r2SCAN predicts that orthorhombic intermetallic Zr₂Zn₂AlIn₃ (space group Fmmm) has an average bond length from In to its 12 closest atoms of 3.005 Å.

r2SCAN gives orthorhombic intermetallic MgIn₃Sc₄Ni₂ (space group Amm2) an average bond length from In to its 12 closest atoms of 3.191 Å.